Calculated properties

| compound | space group | case | theory | remark | result |
|---|---|---|---|---|---|
| fluorosilicate glass (SiOF) with 7% F (modelled as Si36F8O68) | - | reaction Si-O + HF → Si-F + H-O of one molecule with one Si-O bond, at one 1.62 Å bond picked as typical, with the attacked Si bonded to 4 O, and the leaving O to 2 Si at an angle of 142° to the bond, in the product | r2SCAN+rVV10 | the glass is a bond-switching model | attacked-Si Bader charge 3.28 e; Bader charge of the leaving oxygen -1.47 e; AIM charge on the fluorine atom from the reactant molecule -0.86 e; transferred-H Bader charge 0.68 e |
| one Rh atom on free-standing pristine graphene, at 4% biaxial tension | - | - | r2SCAN+rVV10 | this method missed its lab check | depth of the deepest binding site below the free-atom energy (positive if bound) 1.82 eV; penetration transition-state energy vs. free atom 4.73 eV; ΔE at the most stable site vs. bulk Rh 3.97 eV; energy relative to bulk Rh at the transition state for passing through 10.51 eV |
| wurtzite AlN | P63mc | defect pair of a N interstitial and H at an interstitial site (N_i–H_i), charge +1, spin 1/2, about C1 symmetry, nucleus: N with 1 H at 1.03 Å, 1 N at 1.34 Å and 2 Al at 1.90 to 1.93 Å, part of the defect, 1.34 Å from the atom with the most spin | HSE | - | p-projected spin magnetization within the atom's PAW sphere 0.126 electrons |
| gaseous SiCl(OEt) | - | name: chloro(ethoxo)silicon | r2SCAN-D4//ωB97X-D3(BJ) | not checked against measurements | ionization energy without geometry relaxation 9.36 eV; AIE 8.68 eV; adiabatic electron affinity (AEA) 0.60 eV; VDE (anion) 1.05 eV |
| the aqueous cleavage of the Si-Si bond of SiH2(OH)-SiH2BH3⁻ (a cluster model of boron-doped silicon) by F⁻ | - | 3 further explicit waters, etchant at 1 mol/L, associative path | r2SCAN-D4/SMD//B3LYP-D4 | this method missed its lab check; continuum solvation is poor at so high a charge | Δ‡G at 25 °C (greatest increase from the reactants or any preceding local minimum) 115.2 kJ mol⁻¹; decadic logarithm of the Eyring–Polanyi rate per bond in s⁻¹ at 25 °C with etchant at 1 mol dm⁻³ -7.4 |
| amorphous indium-zinc oxide (1:1 In:Zn) | - | O atom (neighbours Zn at 1.89 Å (which has 4 O), Zn at 1.90 Å (4 O), In at 2.04 Å (4 O); 3.15 Å from the defect) at an O vacancy (charge +1; the missing O was bonded to 1 In and 3 Zn; nearest metals In at 1.8 Å, Zn at 1.9 Å, Zn at 2.2 Å, Zn at 2.6 Å and Zn at 3.3 Å) | LAK on r2SCAN geometries | not checked against measurements; a learned potential made the glass; it may ionize in a larger cell; this form is never the stable one in HSE06 | oxygen-17 isotropic hyperfine coupling (HFC) -31.4 MHz; principal value of A(¹⁷O) with the smallest magnitude -22.5 MHz; oxygen-17 principal hyperfine parameter A of intermediate magnitude -22.6 MHz; largest-magnitude principal component of the oxygen-17 hyperfine interaction -49.0 MHz |
| c-[CH2CH2CH2CH2CH2] adsorbed on NiSi2(111) with Si termination | - | - | optB88-vdW//rev-vdW-DF2 | the same calculation in rev-vdW-DF2 missed its lab check on binding energies | G_ads (harmonic), 10 Pa, 200 °C 0.66 eV; G_ads (harmonic), 10 Pa, 300 °C 0.89 eV; G_ads (harmonic), 10 Pa, 400 °C 1.11 eV |
| Ta2N | P-31m | Sn diffusing by the vacancy mechanism, on Ta's site, paired with a vacancy of Ta | r²SCAN | not checked against measurements; the host rearranges differently round the pair and the lone vacancy | Eb(solute–vacancy), with Eb > 0 for attraction 0.80 eV |